{"compound": "reaction Ni(CH2CCH2)(Cp)* → Ni(Cp)* + CH2CCH2* on Ni-terminated δ-Ni2Si(100) (axes b < a < c)", "method": "rev-vdW-DF2", "Ni-C distance in the transition state (breaking bond) [Å]": 2.18, "magnitude of the transition state's imaginary frequency (rigid slab) [cm-1]": 120, "net Bader charge on the adsorbate in the transition state [e]": -0.88, "zero-point correction to the forward barrier [eV]": -0.01}
{"compound": "monoclinic (P21/c) Hf0.5Zr0.5O2 with Ti on 12.5% of the cation sites", "system": "clamped to the polar phase's (111) plane at 0% biaxial strain, in its own lowest orientation, one quasi-random Hf14Zr14Ti4O64 cell", "method": "r2SCAN+rVV10", "remark": "the monoclinic phase is strongly distorted", "effective coordination number of Ti": 5.3, "mean bond length of Ti [Å]": 1.969, "effective coordination number of Hf": 6.4, "mean bond length of Hf [Å]": 2.117, "effective coordination number of Zr": 6.1, "mean bond length of Zr [Å]": 2.115}